As1 Nb9 O25 (No. 5) was studied in hybrid DFT (HSE06), where its theoretical VBM–CBM gap equals 3.7 eV.

Within r2SCAN+U, As1 Li1 Mn1 O5 (No. 2) is found to have a valence-band hole effective mass at an angle of 4° to c of 1.6 m0, a m_h* (13° from b*) of 18 m0 and an effective hole mass along a direction tilted 10° from the normal to the b–c plane of 35 m0.